Simulation summary

PBEsol on HSE06 geometries gives a Ge dangling bond (backed by three Ge) (charge 0; spin moment 1 μB; 1.4 Å into the Ge from the interface; nearest its centre are Ge at 0.0 Å, Ge at 2.5 Å and Ge at 2.5 Å) in a stack of GeO2 on Ge(001) (remark: atoms' shifts narrowly missed their lab check; one small model of the interface) an initial-state Ge 2p XPS shift produced by the defect at a single atomic site 0.0 Å from its center of 0.13 eV, an initial-state ΔBE(Ge 2p) due to the defect (single atom, lower ΔBE of 2 site types 2.5 Å from defect center) of -0.07 eV, an initial-state Ge 2p core-level shift (CLS) in binding energy due to the defect for a single atom at 2.5 Å from its centre (higher in value of 2 inequivalent sites there) of 0.01 eV, an initial-state Ge 2p XPS shift produced by the defect at a single atomic site 2.6 Å from its center of -0.01 eV, an initial-state O 1s XPS shift produced by the defect at a single atomic site 3.0 Å from its center of 0.22 eV and an initial-state O 1s XPS shift produced by the defect at a single atomic site 3.3 Å from its center of 0.02 eV.
PBEsol on HSE06 geometries gives a Ge dangling bond (backed by two Si and one Ge) (charge -1; 0.7 Å into the Si0.25Ge0.75 from the interface; nearest its centre are Ge at 0.0 Å, Si at 2.4 Å and Si at 2.5 Å) in a stack of SiO2/relaxed Si0.25Ge0.75(001) (remark: atoms' shifts narrowly missed their lab check; one small model of the interface; the alloy is an ordered stand-in) an initial-state Ge 2p XPS shift produced by the defect at a single atomic site 0.0 Å from its center of -1.11 eV, an initial-state Si 2p XPS shift produced by the defect at a single atomic site 2.4 Å from its center of -0.66 eV, an initial-state Si 2p XPS shift produced by the defect at a single atomic site 2.5 Å from its center of -0.51 eV, an initial-state Ge 2p XPS shift produced by the defect at a single atomic site 2.5 Å from its center of -0.49 eV, an initial-state O 1s XPS shift produced by the defect at a single atomic site 3.1 Å from its center of -0.36 eV and an initial-state ΔBE(O 1s) due to the defect (single atom, lower ΔBE of 2 site types 3.4 Å from defect center) of -0.57 eV.
PBEsol on HSE06 geometries gives a Si vacancy (charge -1; spin moment 1 μB; 4.9 Å into the Si0.5Ge0.5 from the interface; nearest its centre are Si at 1.9 Å, Si at 1.9 Å and Ge at 2.0 Å) in a stack of pseudomorphic Si0.5Ge0.5 on Si(001) (remark: atoms' shifts narrowly missed their lab check; one small model of the interface) an initial-state Ge 2p XPS shift produced by the defect at a single atomic site 3.8 Å from its center of -0.22 eV, a mean initial-state Si 2p core-electron binding energy shift (ΔCEBE) induced by the defect on 2 atoms lying 3.8 Å from its centre of -0.22 eV, a defect-induced initial-state Ge 2p binding-energy shift averaged over 2 atoms 3.9 Å from the defect center (lower-valued of 2 site types at that distance) of -0.32 eV, an initial-state Ge 2p core-level shift (CLS) in binding energy due to the defect for a single atom at 3.9 Å from its centre (higher in value of 2 inequivalent sites there) of -0.23 eV, an initial-state Si 2p XPS shift produced by the defect at a single atomic site 3.9 Å from its center of -0.36 eV and an initial-state Si 2p XPS shift produced by the defect at a single atomic site 4.0 Å from its center of -0.35 eV.